Simulation summary

According to r2SCAN, PbBiFeTiO6 [Imm2] (-1.5% biaxial strain in the (100) plane, other dimensions held) has an average distance from each atom to its closest neighbor of 1.976 angstrom, a minimum first-shell coordination distance d_min of Pb of 2.511 angstrom and a maximum first-shell Pb–neighbour separation r_max of 2.779 angstrom.
At the PBE level, Co7Hf4Ge6 [#229] (+1.5% biaxial (110) strain at constant perpendicular cell length) shows an average distance from each atom to its closest neighbor of 2.520 angstrom, a minimum first-shell coordination distance d_min of Ge of 2.423 angstrom and a maximum first-shell Ge–neighbour separation r_max of 2.539 angstrom.
According to PBEsol, K2CuGaF6 [Fm-3m] (at 3 GPa) (remark: doubtful) has an average distance from each atom to its closest neighbor of 2.116 angstrom.
At the rev-vdW-DF2 level, a nanosheet of Pb3CdO4 (biaxial strain ε∥ = +2.4%) shows an average distance from each atom to its closest neighbor of 2.326 angstrom, an out-of-plane distance between the outermost atoms of 6.250 angstrom, a minimum first-shell coordination distance d_min of O of 2.220 angstrom and a maximum first-shell O–neighbour separation r_max of 2.391 angstrom.
At the PBE level, BaPbTi2O6 [I4mm] (+2% biaxial strain in the (110) plane, other dimensions held) shows an average distance from each atom to its closest neighbor of 2.027 angstrom, a minimum first-shell coordination distance d_min of Pb of 2.446 angstrom and a maximum first-shell Pb–neighbour separation r_max of 2.479 angstrom.
According to PBE, Co2LiO4 [#10] (+1.5% axial strain along [010] at fixed cross-section) has an average distance from each atom to its closest neighbor of 1.931 angstrom, a minimum first-shell coordination distance d_min of O of 1.892 angstrom and a maximum first-shell O–neighbour separation r_max of 2.164 angstrom.
According to PBE, NbBiSr2O6 [#123] (constrained to the Ba2BiNbO6 lattice) has an average distance from each atom to its closest neighbor of 2.270 angstrom and a mean distance between the strontium site and the 12 closest atoms of 3.066 angstrom.
According to PBEsol, rock-salt BaSe [Fm-3m] (+3.6% uniaxial strain along [111], other dimensions held) has an average distance from each atom to its closest neighbor of 3.314 angstrom, a minimum first-shell coordination distance d_min of Ba of 3.314 angstrom and a maximum first-shell Ba–neighbour separation r_max of 3.314 angstrom.
According to PBEsol, Al2In3BN6 [#8] (constrained to the Ga3Al2BN6 lattice) has an average distance from each atom to its closest neighbor of 1.764 angstrom and a mean distance between the indium site and the 4 closest atoms of 2.007 angstrom.
At the PBE level, W4Nb3 [#8] (strained +3% in shear between [010] and [001]) shows an average distance from each atom to its closest neighbor of 2.758 angstrom, a minimum first-shell coordination distance d_min of Nb of 2.750 angstrom and a maximum first-shell Nb–neighbour separation r_max of 3.279 angstrom.
At the PBEsol level, Ruddlesden-Popper strontium orthostannate [#139] (+2% biaxial (100) strain at constant perpendicular cell length) shows an average distance from each atom to its closest neighbor of 2.169 angstrom, a minimum first-shell coordination distance d_min of Sn of 2.027 angstrom and a maximum first-shell Sn–neighbour separation r_max of 2.081 angstrom.
According to PBE+D3(BJ), Bi2Sb2STe5 [#6] (+4.5% axial strain along [100] at fixed cross-section) has an average distance from each atom to its closest neighbor of 2.961 angstrom, a minimum first-shell coordination distance d_min of Bi of 2.764 angstrom and a maximum first-shell Bi–neighbour separation r_max of 3.320 angstrom.
According to PBEsol, Ge4C [#74] (constrained to the Si4C lattice) has an average distance from each atom to its closest neighbor of 2.175 angstrom and an avg. 1NN shell distance (Ge site) of 2.262 angstrom.
According to LDA, HfLa2SrO6 [#14] (strained +3.6% in shear between [001] and [010]) has an average distance from each atom to its closest neighbor of 2.148 angstrom, a minimum first-shell coordination distance d_min of Hf of 2.033 angstrom and a maximum first-shell Hf–neighbour separation r_max of 2.097 angstrom.
At the PBEsol level, monoclinic AlGaO3 (strained +5.4% in shear between [001] and [010]) shows an average distance from each atom to its closest neighbor of 1.846 angstrom, a minimum first-shell coordination distance d_min of Al of 1.855 angstrom and a maximum first-shell Al–neighbour separation r_max of 2.062 angstrom.
At the PBE level, IrV3 [#223] (constrained to the Ti3Ir lattice) shows an average distance from each atom to its closest neighbor of 2.582 angstrom and a mean distance between the vanadium site and the 14 closest atoms of 2.915 angstrom.